DFT results

Within vdW-DF-C09, CaIrIn2 in #63 (remark: doubtful: it includes the strain energy of another functional's geometry) is found to have a heat of formation of -0.43 eV atom⁻¹. The (11-20) facet of NaMgCuF6 in #149 (5.1 Å film) was studied in HISS (remark: doubtful: the run may have ended in a false, metastable or unconverged electronic or spin state), where its theoretical direct band gap equals 3.346 eV and its largest on-site spin moment equals 0.075 Bohr magnetons. Nb2F5 in #229 was studied in DFT (PBEsol) (remark: doubtful: the average over energy may be far from the value at the Fermi level itself, and can even change the other way), where its DOS near E_F (about ±0.4 eV) equals 0.134 states/eV per atom. Se replacing P (Se_P) in V3P in #223 (1 in 8) was studied in PET-MAD-S 1.6 (machine-learned potential), where its energy of substitution equals 1.31 eV. Within HSE06 hybrid DFT, BaSrAg6In in #156 is found to have a B_0 of 46 GPa. Within HSE12s, Ag substituting for Rh in La2Rh3Au in R-3m (1 in 12) is found to have a DOS near E_F (about ±0.4 eV) of 0.539 states/eV per atom. Within rev-vdW-DF2, Ru at a substitutional site (Ru_Si) in Si-III (1 in 64) (remark: doubtful: it includes the strain energy of another functional's geometry) is found to have an energy of substitution of 0.41 eV. Within r²SCAN+SOC, Bi replacing Te (Bi_Te) in Ag3VTe4 in #215 (1 in 16) (remark: doubtful: it includes the strain energy of another functional's geometry) is found to have an energy of substitution of 1.46 eV. A neutral vacancy on the F sublattice (V_F) (site 1 of 4) in Ge2OF4 in #9 (28-atom cell) was studied in r²SCAN+rVV10, where its net spin magnetic moment per cell equals 1 Bohr magnetons. A neutral vacancy on the Se sublattice (V_Se) (site 4 of 4) in Mg2Pb5Se7 in #2 (28-atom cell) was studied in r2SCAN meta-GGA, where its mean outward displacement of first-shell atoms from the defect site equals -0.094 Å and its maximum atomic displacement in the host lattice equals 0.452 Å. Within DSH, Na2AlBS4 in #5 is found to have a theoretical bandgap energy of 5.54 eV. Within HISS, the (111) facet of L12 MnPd3 in #221 (11.1 Å film) (remark: doubtful: it includes the strain energy of another functional's geometry) is found to have a surface energy γ of 1.23 J m-2. Within r2SCAN meta-GGA, a neutral S-on-Bi antisite in ScTl2BiS4 in P2/m (32-atom cell, from the pure elements) is found to have an energy of formation of 2.81 eV. Within HSE06 hybrid DFT, a neutral Mg vacancy (site 1 of 2) in Mg3Hf2TaN6 in C2/m (36-atom cell) is found to have a DOS near E_F (about ±0.4 eV) of 0.089 states/eV per atom. The (010) facet of Ge2Sb2SeTe4 in #8 (8.9 Å film) was studied in r2SCAN meta-GGA, where its ionization energy equals 4.83 eV. Within HSE06+D3(BJ), InGaSe3 in #11 is found to have a theoretical direct band gap of 1.429 eV and a m_h* (harmonic average over directions) of 0.571 m₀. A neutral Au-on-Pd antisite (Au_Pd) in Ca2Pd3Au in #166 (24-atom cell, from the pure elements) was studied in PET-OMat-S (machine-learned potential), where its energy of formation equals -0.06 eV. Within PET-OMAD-S (machine-learned potential), Zn substituting for Cu in MgPd9Cu2 in P4/mmm (1 in 8) is found to have an energy of substitution of -1.03 eV. A neutral vacancy on the Ir sublattice (V_Ir) (next to 5 Al, 4 Cu, 2 Ir and 1 Mo) in MoIr4Cu3Al4 in #5 (36-atom cell) was studied in r2SCAN meta-GGA, where its mean outward displacement of first-shell atoms from the defect site equals -0.017 Å and its maximum atomic displacement in the host lattice equals 0.131 Å. A neutral interstitial H atom (H_i) in Ta5MoN6 in #157 (36-atom cell) was studied in r2SCAN meta-GGA, where its maximum atomic displacement in the host lattice equals 0.099 Å. Within DFT (PBEsol), a neutral Ga vacancy (next to 4 P) in Ga4NP2Sb in Pmm2 (32-atom cell) is found to have a DOS near E_F (about ±0.4 eV) of 0.188 states/eV per atom. Within r2SCAN meta-GGA, Cu substituting for Au (site 1 of 4) in Au4In3Sn3 in P3m1 (1 in 12) is found to have a DOS near E_F (about ±0.4 eV) of 0.342 states/eV per atom. Zn replacing Cd (Zn_Cd) in Ba2CdH6 in #139 (1 in 5) was studied in r²SCAN+SOC, where its energy of substitution equals -0.44 eV. A (010) film of VCr (about 10 Å thick ({110} on the underlying cubic axes), with Mo for the outermost Cr) was studied in r2SCAN meta-GGA, where its DOS near E_F (about ±0.2 eV) equals 0.766 states/eV per atom. The (110) facet of CaLaInGa in #216 (8.0 Å film) was studied in MACE-MPA-0 (machine-learned potential), where its surface energy γ equals 0.65 J m-2. Within r2SCAN meta-GGA, the (010) facet of La3In2Ga2 in #12 (4.1 Å film) is found to have a theoretical bandgap energy of 0.00 eV. Within PBEsol+D3(BJ), SrAu2SnS4 in I222 (remark: doubtful: it includes the strain energy of another functional's geometry) is found to have a heat of formation of -0.74 eV atom⁻¹. TiSiO4 in #14 was studied in r2SCAN meta-GGA, where its heat of formation equals -3.03 eV atom⁻¹. The (100) facet of CdHg2Zn2Se5 in #44 (4.2 Å film) was studied in HISS, where its theoretical direct band gap equals 2.522 eV. Within DFT-LDA, the (101) facet of Pd2Au2Al in #139 (8.6 Å film) is found to have a surface energy γ of 2.05 J m-2. A neutral Zn vacancy in Zn2Si3O8 in C2/m (26-atom cell, from the pure elements) was studied in optB88-vdW (remark: doubtful: it includes the strain energy of another functional's geometry), where its energy of formation equals 4.76 eV. Within r2SCAN meta-GGA, a neutral W-on-Mo antisite in W7Mo in Im-3m (32-atom cell, Mo-rich) is found to have an energy of formation of 0.01 eV.